Computed values

HSE06 gives a vacant O site near the interface of orthorhombic-phase Hf0.5Zr0.5O2(100) on amorphous SiO2 (interface 1 + 1.8 Å into o-Hf0.5Zr0.5O2, 2 hafnium + 1 zirconium neighbours) (remark: one site in one model; one charge is only metastable; the defect moves or rebonds away from this site; this method missed its lab check) a position of the +2/+1 level above the valence-band top of orthorhombic Hf0.5Zr0.5O2 of 5.91 eV, a transition level below conduction band of orthorhombic Hf0.5Zr0.5O2 (+2/+1) of -0.34 eV, a (+2/+1) charge transition level above the a-SiO2 VBM of 6.50 eV and a (+2/+1) charge transition level below the CBM of amorphous SiO2 of 0.98 eV.